Simulation summary

crystal, case, theory, remark, nuclear quadrupole coupling constant C_Q of ⁷¹Ga [MHz]
InGaZnO4 in a low-density amorphous state at 5.53 g/cm³, "Ga atom (bonded to 4 O; 3.85 Å from the defect) (the lower in coupling of 2 such) at interstitial H (charge -1; as a hydroxyl; nearest metals Ga at 2.4 Å, Ga at 2.5 Å, Zn at 2.5 Å, Zn at 2.7 Å and In at 2.9 Å)", HSE06 on r2SCAN geometries, "such values missed their lab check; a learned potential made the glass; metals trap two of the electrons, and in HSE06 such forms are almost never as stable as charge +1; includes a lasting rearrangement of the glass", 12.9